First-principles data

interstitial H near the interface of amorphous SiO2 on β-Ga2O3(010) (0.6 Å into the amorphous SiO2 from interface 2, bonded to 1 O at charge +1, bonded to 1 Ga at charge -1) was studied in HISS (remark: one site in one model; one charge is only metastable; the same calculation in HSE06 missed its lab check), where its ε(+1/0) − E_VBM(β-Ga₂O₃) equals 7.18 eV.